First-principles data

Formula	Space group	Functional	Energy of formation [eV/atom]
tetragonal Hf3Ir2Os3Y2	P4mm	DFT-PBE	-0.7
tetragonal Be2N2Zn	I-4m2	DFT-r2SCAN	-0.8
tetragonal As2LaMn2	I4/mmm	DFT-r2SCAN	-0.9
Mn2VSbO6	R3	DFT-r2SCAN	-2.0
monoclinic CoKNaO3	P2_1	DFT-HSE06	-1.3
monoclinic B3I4S3Se2	P2/m	r2SCAN+rVV10	-0.2
BaLaCu2O5	P4/mmm	DFT-PBEsol	-1.9
orthorhombic FeO2Rb	Pnma	DFT-PBE	-1.5
trigonal Co2Ta2Te4Ti	P-3m1	r2SCAN+rVV10	-0.5
orthorhombic PbPd7Pt2	Cmmm	DFT-PBE	-0.1
LuOs2Ge2	I4/mmm	DFT-r2SCAN	-0.4
orthorhombic CuLi2Mn3N3	Pmmn	DFT-r2SCAN	-0.4